{"compound": "α-cristobalite SiO2(101) with 4.9 Si-CH3 per nm²", "system": "etch step (*O)3Si(CH3) + HF(g) + H2O(g) → (*O)3SiF + CH4(g) + H2O(g) (HF replacing CH3, with H2O as the proton's relay), 1.63 nm² cell", "method": "HSE06-D3(BJ)//r2SCAN+rVV10 with a CCSD(T) cluster correction", "remark": "r2SCAN+rVV10 missed its lab check on barriers", "ΔE‡ relative to the adsorbed reactants [eV]": 2.31, "barrier height relative to the separated reactants [eV]": 1.55, "reverse barrier from the adsorbed products [eV]": 3.55}
{"compound": "otherwise clean GaAs(001)–c(4 × 4)-α", "system": "reaction C2H5* + H* → C2H6(g) (recombinative desorption) at the two atoms of one dimer (Ga-C2H5 and As-H), the dimer is the middle one of its block, 1.28 nm² cell", "method": "RPBE//r2SCAN+rVV10", "remark": "r2SCAN+rVV10 missed its lab check on barriers; the surface rearranged as it relaxed", "ΔE‡ [eV]": 1.39, "reverse barrier from the adsorbed products [eV]": 2.00}
{"compound": "fluorinated β-Ga2O3(010) with 11.6×10¹⁴ F/cm²", "system": "ligand transfer F* + SiH4 → H* + SiH3F, which hands H to a top Ga atom (originally bonded to 3 F and 2 O), 1.37 nm² cell", "method": "rev-vdW-DF2//r2SCAN+rVV10", "remark": "r2SCAN+rVV10 missed its lab check on barriers; the surface is metastable, as it has a lower form", "intrinsic barrier from the adsorbed state [eV]": 0.47, "TS energy relative to separated reactants [eV]": -0.06, "reverse barrier from the adsorbed products [eV]": 0.90, "overall energy barrier, desorption included (largest energy rise from any state to any later state) [eV]": 0.62}
{"compound": "amorphous-state AlOF", "system": "ligand transfer F* + CCl4 → Cl* + CFCl3, which hands Cl to a top Al atom (originally bonded to 4 F and 2 O), 1.39 nm² cell", "method": "r2SCAN+rVV10", "remark": "this method missed its lab check on barriers; a higher saddle may lie on the way; one site of one small amorphous model; the starting site has a lower form", "intrinsic barrier from the adsorbed state [eV]": 1.11, "TS energy relative to separated reactants [eV]": 0.55, "reverse barrier height referenced to an intermediate [eV]": 0.12}
{"compound": "amorphous SiOC (9 at.% C, no H, modeled as Si42C10O64)", "system": "reaction Si-O + CH3OH → Si-OCH3 + H-O of one molecule with one Si-O bond, at one 1.67 Å bond picked for a low transition state, with the attacked Si bonded to 4 O, and the leaving O to 2 Si at an angle of 158° to the bond", "method": "r2SCAN on r2SCAN+rVV10 geometries", "remark": "barely checked against measurements; the glass is a bond-switching model; other bonds change too; probably about 0.2 eV too low, to judge by coupled cluster on molecules; includes the molecule's move from another atom, where it may react more easily", "transition-state energy above the molecule's lowest state beside the bond [eV]": 0.62}
{"compound": "Cl-terminated Si(100)-(2×1) (one Cl per dimer atom)", "system": "etch step (*O)2(*SiCl)SiCl + Cl2(g) → (*O)2SiCl2 + *SiCl2 (Cl2 breaking the Si-Si dimer bond; O inserted in two of its back bonds), 1.18 nm² cell", "method": "rev-vdW-DF2//r2SCAN+rVV10", "remark": "r2SCAN+rVV10 missed its lab check on barriers; a lower path may exist", "ΔE‡ relative to the adsorbed reactants [eV]": 0.61, "barrier height relative to the separated reactants [eV]": 0.46, "Ea (reverse) [eV]": 3.16, "overall activation energy (maximum energy increase from any state to any subsequent state) [eV]": 0.61}
{"compound": "H-covered Ge(001)-2×1", "system": "reaction H* + H* → H2(g) (recombinative desorption) at facing atoms of two dimer rows (Ge-H and Sn-H), 2.56 nm² cell", "method": "HSE06-D3(BJ)//r2SCAN+rVV10", "remark": "r2SCAN+rVV10 missed its lab check on barriers", "ΔE‡ [eV]": 1.80, "reverse barrier from the adsorbed products [eV]": 0.46}
{"compound": "clean (110) AlAs", "system": "reaction NH3(g) → NH2* + H* (dissociative adsorption; NH2 goes to the Al atom and H to the As atom) at two bonded surface atoms (bare Al and bare As), 1.36 nm² cell", "method": "HSE06-D3(BJ)//r2SCAN+rVV10", "remark": "r2SCAN+rVV10 missed its lab check on barriers", "barrier height ΔE‡ referenced to the adsorbed reactant state [eV]": 2.00, "ETS relative to the separated reactants [eV]": 0.21, "Ea (reverse) [eV]": 0.56}
{"compound": "adsorbate-free Co(0001)", "system": "etch step CF4(g) → CF3 (near the surface, with no covalent bond to it) + F (on 3 Co) (CF4 breaking its C-F bond), 0.84 nm² cell", "method": "rev-vdW-DF2//r2SCAN+rVV10", "remark": "not checked against measurements", "intrinsic barrier from the adsorbed state [eV]": 1.49, "TS energy relative to separated reactants [eV]": 1.36, "Eb,rev [eV]": 0.08, "overall energy barrier (largest energy rise from any state to any later state) [eV]": 1.49}
{"compound": "H-covered Ge(111) with one adatom bound to each topmost Ge", "system": "etch step (*Ge)Si(OH)3 + HCl(g) → *GeH + SiCl(OH)3(g) (HCl breaking the last Si-Ge back bond), 1.25 nm² cell", "method": "HSE06-D3(BJ)//r2SCAN+rVV10 with a ωB97M-V cluster correction", "remark": "r2SCAN+rVV10 missed its lab check on barriers", "ΔE‡ relative to the adsorbed reactants [eV]": 1.43, "barrier height relative to the separated reactants [eV]": 1.09, "reverse barrier from the adsorbed products [eV]": 1.98}
{"compound": "amorphous Si3N4 with 4.3 NH2 and 4.3 NH per nm²", "system": "etch step (*N)3Si(NH2) + HF(g) + HF(g) → (*N)3SiF + HF(g) + NH3(g) (HF replacing NH2, with a second HF as the proton's relay), at a site where one Si atom starts bonded to N at 1.73, N at 1.73, N at 1.79, N at 1.79 Å, 1.16 nm² cell", "method": "rev-vdW-DF2//r2SCAN+rVV10", "remark": "r2SCAN+rVV10 missed its lab check on barriers; a higher saddle may lie on the way; its edge-sharing tetrahedra may be unusually reactive; one patch of a glass that a learned potential made; one site of one small amorphous model; the saddle covers only a later part of the step; the surface is metastable, as it has a lower form", "intrinsic barrier from the adsorbed state [eV]": 0.75, "TS energy relative to separated reactants [eV]": -1.05, "overall energy barrier, desorption included (largest energy rise from any state to any later state) [eV]": 0.88}
{"compound": "GeSe with an amorphous structure", "system": "reaction Ge-Se + H2O → Ge-OH + H-Se of one molecule with one Ge-Se bond, at one 2.37 Å bond picked as typical, with the attacked Ge bonded to 2 Se and 2 Ge, and the leaving Se to 2 Ge at an angle of 107° to the bond", "method": "PBE0-D3(BJ) on r2SCAN+rVV10 geometries", "remark": "barely checked against measurements; a learned potential made the glass; other bonds change too; probably about 0.2 eV too low, to judge by coupled cluster on molecules; the highest of 2 saddles; includes the molecule's move from another atom, where it may react more easily", "transition-state energy above the molecule's lowest state beside the bond [eV]": 0.99}